Calculated properties

the aqueous cleavage of the Si-Cl bond of SiCl3-Cl by F⁻, 3 further explicit waters, etchant at 1 mol/L, associative path | r²SCAN-D4/SMD//B3LYP-D4 (remark: this method missed its lab check; in ωB97M-V/SMD it lies below a neighboring minimum, so is no barrier from that side) | free energy of the Si–F bond-forming transition state TS1 relative to the isolated reactants at 25 °C: 39.7 kJ/mol
amorphous HfO2 with 6.7 OH per nm², etch step *Hf + *OH + HI(g) → *Hf-I + H2O(g) (HI turning OH into H2O), 1.19 nm² cell | rev-vdW-DF2//r²SCAN+rVV10 (remark: not checked against measurements; no saddle was found; one patch of a glass that a learned potential made) | maximum energy climb along the path through desorption, from any state to a later one: 0.71 eV
dissociative electron capture by PtS to give Pt + S⁻ in the gas phase | CCSD(T)//ωB97X-D3(BJ) (remark: not checked against measurements; includes a large, rough spin-orbit shift; a ground state's spin is unsure) | thermodynamic threshold energy at 0 K: 1.97 eV
isolated slab with 8 metal-atom layers built from bulk ferroelectric Pca21 Hf0.5Zr0.5O2 in the (110) orientation, unpassivated surfaces, -1.5% equibiaxial strain, polar direction c, Hf and Zr ordered in alternate layers | r²SCAN+rVV10 (remark: not checked against measurements) | in-plane normal stress of the equally strained bulk along the 4.99 Å lattice vector (positive in tension): -6.63 GPa | in-plane σ_bulk perpendicular to the 4.99 Å cell edge at the same strain (σ > 0 in tension): -7.35 GPa | abs(σxy) of the bulk at equal strain (x ∥ 4.99 Å cell edge, xy = film plane): 0.02 GPa | in-plane surface stress τ in the direction of the 4.99 Å cell vector (positive in tension): -2.88 N/m | surface stress component perpendicular to the 4.99 Å axis (positive in tension): 0.89 N/m | absolute in-plane shear surface stress parallel to the 4.99 Å cell edge: 0.02 N/m